Calculated properties

formula & case & theory & remark & ΔG⦵ at 25 °C [kJ/mol] \\
\hline
aqueous conversion of [Ba(C2O4)(H2O)8] (tricapped trigonal prismatic, singlet, ligand bound by 1 carboxyl O) to [Ba(C2O4)(H2O)5] (pentagonal bipyramidal, singlet, ligand bound by 2 carboxyl O) & balanced by liquid water; ligand, in any protonation state: oxalate & r²SCAN-D4/SMD//B3LYP-D4 with no outer waters & not checked against measurements & -4.2 \\
the aqueous conversion of [Co(C4H5O6)(H2O)4]²⁺ (octahedral, singlet, ligand bound by 1 alcohol OH and 1 carboxyl O, protonated at alcohol O, carboxyl O and coordinated alcohol O) to [Co(C4H5O6)(H2O)5]²⁺ (octahedral, singlet, ligand bound by 1 carboxyl O, protonated at alcohol O ×2 and carboxyl O) & balanced by liquid water; ligand, in any protonation state: L-tartrate & ωB97M-V/SMD//B3LYP-D4 with 12 explicit outer waters and a learned potential's vibrations & not checked against measurements; unsure by about 10 kJ/mol & 26.0 \\
the aqueous conversion of [Ti(C3H2O4)(H2O)4]⁺ (octahedral, doublet, ligand bound by 2 carboxyl O) to [Ti(C3H3O4)(OH)(H2O)4]⁺ (octahedral, doublet, ligand bound by 1 carboxyl O, protonated at carboxyl O) & balanced by liquid water; ligand, in any protonation state: malonate & ωB97M-V/SMD//B3LYP-D4 with 12 explicit outer waters and a learned potential's vibrations & not checked against measurements; unsure by about 10 kJ/mol & 11.0 \\
aqueous conversion of [VO(C3H2O4)(H2O)3] (distorted octahedral, doublet, ligand bound by 2 carboxyl O) to [VO(C3H2O4)(H2O)2] (square pyramidal, doublet, ligand bound by 2 carboxyl O) & balanced by liquid water; ligand, in any protonation state: malonate & ωB97M-V/SMD//B3LYP-D4 with no outer waters & not checked against measurements & 2.8 \\
the aqueous conversion of [Co(CH2N5)(H2O)5]²⁺ (octahedral, quintet, ligand bound by 1 ring N) to [Co(CH3N5)(OH)(H2O)4]²⁺ (octahedral, singlet, ligand bound by 1 ring N, protonated at ring N) & balanced by liquid water; ligand, in any protonation state: 5-aminotetrazolate & ωB97M-V/SMD//B3LYP-D4 with 12 explicit outer waters and a learned potential's vibrations & not checked against measurements; unsure by about 10 kJ/mol; a ligand is largely a radical, so the oxidation state is only formal & 23.0 \\
the aqueous conversion of [WO2(C2H4NO2)(OH)2]⁻ (distorted octahedral, singlet, ligand bound by 1 O on N and 1 carbonyl O, protonated at amide N) to [WO3(C2H4NO2)]⁻ (trigonal bipyramidal, singlet, ligand bound by 1 O on N and 1 carbonyl O, protonated at amide N) & balanced by liquid water; ligand, in any protonation state: acetohydroxamate & PBE0-D3(BJ)/SMD//B3LYP-D4 with no outer waters & not checked against measurements & -3.6 \\
aqueous conversion of [Zr(H3SiO4)2(OH)3(H2O)]⁻ (distorted octahedral, singlet, ligand bound by 2 O, protonated at O ×6) to [Zr(H2SiO4)(H3SiO4)(OH)2(H2O)2]⁻ (octahedral, singlet, ligand bound by 2 O, protonated at O ×5) & balanced by liquid water; ligand, in any protonation state: silicate & PBE0-D3(BJ)/SMD//B3LYP-D4 with no outer waters & not checked against measurements & 18.3 \\
aqueous conversion of [GeF2(H2O)] (trigonal pyramidal, singlet) to [GeF2(H2O)2] (seesaw, singlet) & water in the balanced reaction taken as liquid & r²SCAN-D4/SMD//B3LYP-D4 with no outer waters & not checked against measurements & 11.9 \\
aqueous conversion of [Hf(C9H6NO)(OH)5]²⁻ (pentagonal bipyramidal, singlet, ligand bound by 1 phenolic O and 1 ring N) to [Hf(C9H6NO)(OH)5]²⁻ (octahedral, singlet, ligand bound by 1 phenolic O) & ligand, in any protonation state: 8-hydroxyquinolinate & LC-ωPBE-D3(BJ)/SMD//B3LYP-D4 with no outer waters & not checked against measurements & -4.7 \\
the aqueous conversion of [Hf(C2H3NO2)(OH)4]²⁻ (octahedral, singlet, ligand bound by 1 O on N and 1 carbonyl O) to [Hf(C2H4NO2)(OH)5]²⁻ (octahedral, singlet, ligand bound by 1 O on N, protonated at amide N) & balanced by liquid water; ligand, in any protonation state: acetohydroxamate & ωB97M-V/SMD//B3LYP-D4 with 12 explicit outer waters and a learned potential's vibrations & not checked against measurements; unsure by about 10 kJ/mol & 8.0 \\
aqueous conversion of [Zr(C4H3O6)(OH)2(H2O)2]⁻ (distorted pentagonal bipyramidal, singlet, ligand bound by 1 alcohol O, 1 alcohol OH and 1 carboxyl O, protonated at coordinated alcohol O) to [Zr(C4H4O6)(OH)3(H2O)2]⁻ (octahedral, singlet, ligand bound by 1 carboxyl O, protonated at alcohol O ×2) & balanced by liquid water; ligand, in any protonation state: L-tartrate & PBE0-D3(BJ)/SMD//B3LYP-D4 with no outer waters & not checked against measurements & -2.4 \\
aqueous conversion of [ReO3(C2H4NO2)(H2O)] (distorted octahedral, singlet, ligand bound by 1 amine N and 1 carboxyl O) to [ReO3(C2H4NO2)] (trigonal bipyramidal, singlet, ligand bound by 1 amine N and 1 carboxyl O) & balanced by liquid water; ligand, in any protonation state: glycinate & ωB97M-V/SMD//B3LYP-D4 with no outer waters & not checked against measurements & 12.7 \\
aqueous conversion of [Ba(C6H5O7)(H2O)5]⁻ (distorted dodecahedral, singlet, ligand bound by 1 alcohol OH and 2 carboxyl O, protonated at coordinated alcohol O) to [Ba(C6H5O7)(H2O)4]⁻ (capped trigonal prismatic, singlet, ligand bound by 1 alcohol OH and 2 carboxyl O, protonated at coordinated alcohol O) & balanced by liquid water; ligand, in any protonation state: citrate & LC-ωPBE-D3(BJ)/SMD//B3LYP-D4 with no outer waters & not checked against measurements & 1.3 \\
aqueous conversion of [Sr(C4H4O6)(OH)(H2O)5]⁻ (distorted pentagonal bipyramidal, singlet, ligand bound by 1 carboxyl O, protonated at alcohol O ×2) to [Sr(C4H4O6)(OH)(H2O)4]⁻ (capped octahedral, singlet, ligand bound by 2 carboxyl O, protonated at alcohol O ×2) & balanced by liquid water; ligand, in any protonation state: L-tartrate & r²SCAN-D4/SMD//B3LYP-D4 with no outer waters & not checked against measurements & 7.2 \\
aqueous conversion of [Ba(C6H5O7)(OH)(H2O)6]²⁻ (distorted bicapped square antiprismatic, singlet, ligand bound by 1 alcohol OH and 2 carboxyl O, protonated at coordinated alcohol O) to [Ba(C6H5O7)(OH)(H2O)5]²⁻ (dodecahedral, singlet, ligand bound by 2 carboxyl O, protonated at alcohol O) & balanced by liquid water; ligand, in any protonation state: citrate & PBE0-D3(BJ)/SMD//B3LYP-D4 with no outer waters & not checked against measurements & 8.0 \\
aqueous conversion of [CeO(C2H5NO2)(H2O)5]²⁺ (pentagonal bipyramidal, singlet, ligand bound by 1 carboxyl O, protonated at amine N) to [CeO(C2H5NO2)(H2O)4]²⁺ (pentagonal bipyramidal, singlet, ligand bound by 2 carboxyl O, protonated at amine N) & balanced by liquid water; ligand, in any protonation state: glycinate & r²SCAN-D4/SMD//B3LYP-D4 with no outer waters & not checked against measurements & -3.6 \\
aqueous conversion of [Pb(C3H2O4)(OH)(H2O)4]⁻ (pentagonal pyramidal, singlet, ligand bound by 1 carboxyl O) to [Pb(C3H2O4)(OH)(H2O)]⁻ (seesaw, singlet, ligand bound by 2 carboxyl O) & balanced by liquid water; ligand, in any protonation state: malonate & ωB97M-V/SMD//B3LYP-D4 with 12 explicit outer waters and a learned potential's vibrations & not checked against measurements; unsure by about 10 kJ/mol & 2.0 \\
aqueous conversion of [Pb(SO4)(OH)(H2O)]⁻ (distorted trigonal pyramidal, singlet, ligand bound by 1 sulfuryl O) to [Pb(SO4)(OH)]⁻ (trigonal pyramidal, singlet, ligand bound by 2 sulfuryl O) & balanced by liquid water; ligand, in any protonation state: sulfate & r²SCAN-D4/SMD//B3LYP-D4 with no outer waters & not checked against measurements & 0.0 \\
aqueous conversion of [Cd(HSO4)(H2O)5]⁺ (octahedral, singlet, ligand bound by 1 sulfuryl O, protonated at sulfuryl O) to [Cd(HSO4)(H2O)6]⁺ (capped octahedral, singlet, ligand bound by 1 sulfuryl O, protonated at sulfuryl O) & balanced by liquid water; ligand, in any protonation state: sulfate & ωB97M-V/SMD//B3LYP-D4 with no outer waters & not checked against measurements & 7.9 \\
aqueous conversion of [Zr(C8H4O4)(OH)2(H2O)3] (capped trigonal prismatic, singlet, ligand bound by 2 carboxyl O) to [Zr(C8H4O4)(OH)2(H2O)4] (dodecahedral, singlet, ligand bound by 2 carboxyl O) & balanced by liquid water; ligand, in any protonation state: phthalate & ωB97M-V/SMD//B3LYP-D4 with 12 explicit outer waters and a learned potential's vibrations & not checked against measurements; unsure by about 10 kJ/mol & 11.0 \\
aqueous conversion of [Ce(C4H5O6)(H2O)6]²⁺ (dodecahedral, doublet, ligand bound by 1 alcohol OH and 1 carboxyl O, protonated at alcohol O, carboxyl O and coordinated alcohol O) to [Ce(C4H5O6)(H2O)8]²⁺ (capped square antiprismatic, doublet, ligand bound by 1 carboxyl O, protonated at alcohol O ×2 and carboxyl O) & balanced by liquid water; ligand, in any protonation state: L-tartrate & ωB97M-V/SMD//B3LYP-D4 with 12 explicit outer waters and a learned potential's vibrations & not checked against measurements; unsure by about 10 kJ/mol & 17.0 \\
aqueous conversion of [Ce(CH4N2O)(H2O)7]³⁺ (dodecahedral, doublet, ligand bound by 1 carbonyl O) to [Ce(CH4N2O)(H2O)8]³⁺ (capped square antiprismatic, doublet, ligand bound by 1 carbonyl O) & balanced by liquid water; ligand, in any protonation state: urea & r²SCAN-D4/SMD//B3LYP-D4 with no outer waters & not checked against measurements; Ce's f orbital was held fixed, which can move it by several kJ/mol & -2.1 \\
aqueous conversion of [Y(SO4)2(H2O)7]⁻ (capped square antiprismatic, singlet, ligand bound by 2 sulfuryl O) to [Y(SO4)2(H2O)6]⁻ (dodecahedral, singlet, ligand bound by 2 sulfuryl O) & balanced by liquid water; ligand, in any protonation state: sulfate & LC-ωPBE-D3(BJ)/SMD//B3LYP-D4 with no outer waters & not checked against measurements & -8.0 \\
aqueous conversion of [As(H2PO4)2(OH)4]⁻ (octahedral, singlet, ligand bound by 2 phosphoryl O, protonated at phosphoryl O ×4) to [AsO(HPO4)(H2PO4)(OH)]⁻ (tetrahedral, singlet, ligand bound by 2 phosphoryl O, protonated at phosphoryl O ×3) & balanced by liquid water; ligand, in any protonation state: phosphate & LC-ωPBE-D3(BJ)/SMD//B3LYP-D4 with no outer waters & not checked against measurements & -1.1 \\
aqueous conversion of [Au(C2H3O2)(OH)(H2O)2]⁺ (square planar, singlet, ligand bound by 1 carboxyl O) to [Au(C2H4O2)(OH)2(H2O)]⁺ (square planar, singlet, ligand bound by 1 carboxyl O, protonated at carboxyl O) & balanced by liquid water; ligand, in any protonation state: acetate & LC-ωPBE-D3(BJ)/SMD//B3LYP-D4 with no outer waters & not checked against measurements & -2.9 \\
aqueous conversion of [Ca(C2H7O7P2)(H2O)5]⁺ (distorted pentagonal bipyramidal, singlet, ligand bound by 2 phosphoryl O, protonated at alcohol O and phosphoryl O ×3) to [Ca(C2H7O7P2)(H2O)6]⁺ (capped trigonal prismatic, singlet, ligand bound by 1 phosphoryl O, protonated at alcohol O and phosphoryl O ×3) & balanced by liquid water; ligand, in any protonation state: 1-hydroxyethane-1,1-diphosphonate & r²SCAN-D4/SMD//B3LYP-D4 with no outer waters & not checked against measurements & 8.5 \\
the aqueous conversion of [Ga(NO3)3(H2O)3] (octahedral, singlet, ligand bound by 3 O) to [Ga(NO3)3(H2O)2] (octahedral, singlet, ligand bound by 4 O) & balanced by liquid water; ligand, in any protonation state: nitrate & ωB97M-V/SMD//B3LYP-D4 with no outer waters & not checked against measurements & 5.1 \\
aqueous conversion of [In(CH2N5)2(OH)(H2O)3] (distorted octahedral, singlet, ligand bound by 2 ring N) to [In(CH2N5)(CH3N5)(OH)2(H2O)2] (octahedral, singlet, ligand bound by 2 ring N, protonated at ring N) & balanced by liquid water; ligand, in any protonation state: 5-aminotetrazolate & LC-ωPBE-D3(BJ)/SMD//B3LYP-D4 with no outer waters & not checked against measurements & -6.7 \\
aqueous conversion of [Sn(CH2N5)(CH3N5)(OH)] (distorted trigonal pyramidal, singlet, ligand bound by 2 ring N, protonated at ring N) to [Sn(CH2N5)(CH3N5)(OH)(H2O)] (seesaw, singlet, ligand bound by 2 ring N, protonated at ring N) & balanced by liquid water; ligand, in any protonation state: 5-aminotetrazolate & ωB97M-V/SMD//B3LYP-D4 with no outer waters & not checked against measurements & 32.3 \\
aqueous conversion of [Pb(C6H5O2)(H2O)2]⁺ (seesaw, singlet, ligand bound by 1 phenolic O and 1 phenolic OH, protonated at coordinated phenolic O) to [Pb(C6H5O2)(H2O)4]⁺ (square pyramidal, singlet, ligand bound by 1 phenolic O, protonated at phenolic O) & balanced by liquid water; ligand, in any protonation state: catecholate & ωB97M-V/SMD//B3LYP-D4 with 12 explicit outer waters and a learned potential's vibrations & not checked against measurements; unsure by about 10 kJ/mol & 14.0 \\
aqueous conversion of [Ce(NO3)(H2O)8]³⁺ (tricapped trigonal prismatic, singlet, ligand bound by 1 O) to [Ce(NO3)(H2O)6]³⁺ (dodecahedral, singlet, ligand bound by 2 O) & balanced by liquid water; ligand, in any protonation state: nitrate & r²SCAN-D4/SMD//B3LYP-D4 with no outer waters & not checked against measurements & -3.9 \\
aqueous conversion of [Cr(NH3)(H2O)5]²⁺ (octahedral, quintet) to [Cr(NH3)(H2O)4]²⁺ (square pyramidal, quintet) & water in the balanced reaction taken as liquid & ωB97M-V/SMD//B3LYP-D4 with 12 explicit outer waters and a learned potential's vibrations & not checked against measurements; unsure by about 10 kJ/mol & 8.0 \\